First-principles data

Crystal	Symmetry	Theory	Result
monoclinic AsS2Sb3Y6	C2/m	r²SCAN+rVV10	product of resistivity and electron mean free path along the least favourable axis 26.1 ×10⁻¹⁶ Ω m²
ZrPd4Zn5	P4/mmm	DFT-r2SCAN	product of resistivity and electron mean free path along the least favourable axis 28.5 ×10⁻¹⁶ Ω m²
Ba2LaS3	P-3m1	r²SCAN+rVV10	product of resistivity and electron mean free path along the least favourable axis 111 ×10⁻¹⁶ Ω m²
tetragonal CuPd4Sn3Sr2	P-4m2	DFT-r2SCAN	product of resistivity and electron mean free path along the least favourable axis 27.1 ×10⁻¹⁶ Ω m²
monoclinic La4NiRh	P21/m	DFT-r2SCAN	product of resistivity and electron mean free path along the least favourable axis 21.3 ×10⁻¹⁶ Ω m²
orthorhombic AlIn2PdRh2Zr3	Amm2	DFT-r2SCAN	product of resistivity and electron mean free path along the least favourable axis 66.6 ×10⁻¹⁶ Ω m²
Sc4PdAu3	Pmmm	DFT-r2SCAN	product of resistivity and electron mean free path along the least favourable axis 11.7 ×10⁻¹⁶ Ω m²
hexagonal Cu3Ta4	P6/mmm	DFT-r2SCAN	product of resistivity and electron mean free path along the least favourable axis 15.4 ×10⁻¹⁶ Ω m²
Gd3Co11B4	P6/mmm	DFT-r2SCAN	product of resistivity and electron mean free path along the least favourable axis 23.8 ×10⁻¹⁶ Ω m²; spin polarisation of the current -50 %
WNi6Rh2	C2/m	DFT-r2SCAN	product of resistivity and electron mean free path along the least favourable axis 13.2 ×10⁻¹⁶ Ω m²; spin polarisation of the current 4 %
monoclinic Fe2Pt6Rh	C2/m	DFT-r2SCAN	product of resistivity and electron mean free path along the least favourable axis 14.9 ×10⁻¹⁶ Ω m²; spin polarisation of the current 36 %
monoclinic Pd2Te6Ti	C2/m	r²SCAN+rVV10	product of resistivity and electron mean free path along the least favourable axis 37.1 ×10⁻¹⁶ Ω m²
tetragonal Ga5Ni	I4/mcm	DFT-r2SCAN	product of resistivity and electron mean free path along the least favourable axis 28.1 ×10⁻¹⁶ Ω m²
Mo4SnGeC2	P-6m2	DFT-r2SCAN	product of resistivity and electron mean free path along the least favourable axis 20.2 ×10⁻¹⁶ Ω m²
tetragonal AmO4SrV	I4mm	r²SCAN+U	product of resistivity and electron mean free path along the least favourable axis 396 ×10⁻¹⁶ Ω m²; spin polarisation of the current 100 %
NpHTeI	R3m	r²SCAN+rVV10	product of resistivity and electron mean free path along the least favourable axis 154 ×10⁻¹⁶ Ω m²; spin polarisation of the current 100 %
Sr2Pt6SiAs	R-3m	DFT-r2SCAN	product of resistivity and electron mean free path along the least favourable axis 46.7 ×10⁻¹⁶ Ω m²
rhombohedral Co3Te8	R-3	DFT-r2SCAN	product of resistivity and electron mean free path along the least favourable axis 92.0 ×10⁻¹⁶ Ω m²; spin polarisation of the current 89 %
trigonal BaMgSi2Zn2	P-3m1	DFT-r2SCAN	product of resistivity and electron mean free path along the least favourable axis 65.3 ×10⁻¹⁶ Ω m²
Pt2AgAu	C2/m	DFT-r2SCAN	product of resistivity and electron mean free path along the least favourable axis 11.9 ×10⁻¹⁶ Ω m²
tetragonal AsAuCu2Se4	I-42m	DFT-r2SCAN	product of resistivity and electron mean free path along the least favourable axis 100 ×10⁻¹⁶ Ω m²
tetragonal AlV2Zn	P4/mmm	DFT-r2SCAN	product of resistivity and electron mean free path along the least favourable axis 23.3 ×10⁻¹⁶ Ω m²
orthorhombic LaPd2Sr	Amm2	DFT-r2SCAN	product of resistivity and electron mean free path along the least favourable axis 21.9 ×10⁻¹⁶ Ω m²
hexagonal Ag6Al4Sr	P-6m2	DFT-r2SCAN	product of resistivity and electron mean free path along the least favourable axis 15.6 ×10⁻¹⁶ Ω m²